{"formula": "NdCu2Ga2", "sg": "I4/mmm", "xc": "phonons alone in r²SCAN, at 300 K", "mean free path of electrons at 300 K in r2SCAN [nm]": 5.6}
{"formula": "RaSnSeS2", "sg": "Pnma", "xc": "HSE06+D3", "formation energy [eV per atom]": -1.29}
{"formula": "LiSrO", "sg": "P4/nmm", "xc": "PBEsol", "formation energy [eV per atom]": -1.86}
{"formula": "La5CuGeS4", "sg": "R3m", "xc": "r2SCAN", "ratio of the second-greatest to the greatest of the three principal plasma energies": 1, "share of sunlight that a flat surface absorbs [%]": 51, "transmittance of daylight through a film 10 nm thick [%]": 56, "plasmonic quality −ε1/ε2 at 633 nm": 0.00, "reflectance at 633 nm [%]": 33, "contrast of the reflectance between polarisations at 633 nm [points]": 1}
{"formula": "GaN3", "sg": "C2/c", "xc": "HSE06", "volume [Å³ per atom]": 17.4}
{"formula": "SmTm9Bi2Pt2Sn7Ge2SiO42", "sg": "C2/m", "xc": "r²SCAN, quasi-harmonic to first order", "mean linear thermal expansion at 300 K by r2SCAN [10⁻⁶/K]": 9.1, "mean linear thermal expansion from 300 to 1000 K by r2SCAN [10⁻⁶/K]": 10.4, "mean Grüneisen parameter at 300 K by r2SCAN": 2.03, "thermal pressure coefficient at 300 K by r2SCAN [MPa/K]": 5.35}
{"formula": "L12 ZrPt3 (110) surface", "sg": "Pm-3m", "xc": "r²SCAN+rVV10", "work function [eV]": 4.47}
{"formula": "Zn8Si18O41(BO3)2", "sg": "C2", "case": "compare: mixture", "xc": "PBEsol", "volume in PBEsol [Å³ per atom]": 14.07, "formation energy in PBEsol [eV per atom]": -2.514}
{"formula": "Al7Ta3N12", "sg": "P31m", "xc": "PBEsol", "magnetic moment [μB per atom]": 0.00}
{"formula": "RbSr10SnSb9", "sg": "Iba2", "case": "temperature: 300", "xc": "Boltzmann equation in r²SCAN+rVV10", "mean lattice thermal conductivity at 300 K by the Boltzmann equation in r2SCAN [W/(m K)]": 0.41, "lattice thermal conductivity in its worst direction at 300 K by the Boltzmann equation in r2SCAN [W/(m K)]": 0.39, "ratio of the best direction's lattice thermal conductivity to the worst's at 300 K by the Boltzmann equation in r2SCAN": 1.08, "mean width of the phonons, as a share of their frequency, in r2SCAN with dispersion forces at 300 K [%]": 3.5, "share of the lattice thermal conductivity that is tunnelling between modes in r2SCAN with dispersion forces at 300 K [%]": 54}
{"formula": "AlN", "sg": "Pmn21", "xc": "r²SCAN, an upper bound", "depth of the polar well [meV per atom]": 0.7, "barrier to reversing the polarisation [meV per atom]": 106.2}
{"formula": "Li4CdP2", "sg": "Cc", "xc": "G0W0 from r²SCAN (with r²SCAN's spin-orbit coupling added)", "computed least direct gap by G0W0 with spin-orbit coupling [eV]": 2.10, "computed excess of the least direct gap over the band gap by G0W0 with spin-orbit coupling [eV]": 0.00}